Simulation summary

compound & symmetry & case & theory & remark & result \\
\hline
wurtzite CdTe & P6$_3$mc, #186 & Hg$_{\mathrm{Cd}}$ center, 1-in-18 replacement & PET-OMat-S (machine-learned potential) & - & substitution energy 0.63 eV \\
AuGaGeSe4 & C2 & - & TM & doubtful & hole eff. mass (directional harmonic avg.) 0.268 m_e \\
rhombohedral MoNTa & R3m, #160 & - & MACE-MPA-0 (machine-learned potential) & - & bulk modulus K 250 GPa \\
orthorhombic Ge$_5$Sn & Cmc2$_1$, #36 & - & DFT (r2SCAN) & - & unit-cell parameter a 12.31 Å; unit-cell parameter b 7.105 Å; unit-cell parameter c 6.766 Å; ρ 5.410 g/cm3; average nearest-neighbor distance 2.488 Å; minimum interatomic distance excluding H atoms 2.456 Å \\
Co2Pt3Mn4 & C2/m & - & DFT (PBEsol) & - & magnetic moment 1.74 μB per atom \\
tetragonal AlPt$_2$Ti & P4/mmm, #123 & V$_{\mathrm{Ti}}$[0] center, 32-atom supercell & optB88-vdW & - & DOS within ~0.4 eV of E$_F$ 0.696 states/eV per atom \\
MnAu3 & I4/mmm & (100) surface, 4.0 Å film & DFT (PBEsol) & - & magnetic moment 1.12 μB per atom \\
monoclinic Cu$_4$Hf$_2$Si$_4$Ti & C2/m, #12 & Ti$_{\mathrm{Cu}}$[0] center, 33-atom supercell & DFT (r2SCAN) & - & DOS within ~0.4 eV of E$_F$ 0.418 states/eV per atom \\
trigonal Ga$_2$Mg$_2$S$_2$Se$_3$ & P-3m1, #164 & nanosheet, 1 monolayer & HISS & - & calculated minimum direct band gap 2.258 eV; hole eff. mass (directional harmonic avg.) 0.374 m_e \\
zinc-blende AsGa & - & Sb$_{\mathrm{Ga}}$ center, x_Sb = 3.7% & DFT (PBEsol) & - & calculated HOMO-LUMO gap 0.000 eV \\
orthorhombic Ni$_3$RhSi$_2$ & Pmc2$_1$, #26 & (010) slab, 6.9 Å thick film & hybrid DFT (HSE06) & doubtful & electron work function 4.62 eV \\
monoclinic ordered CdS$_{0.2}$Te$_{0.8}$ & Cm, #8 & (010) slab, 6.8 Å thick film & DFT (r2SCAN) & - & surface energy γ 0.30 J m⁻² \\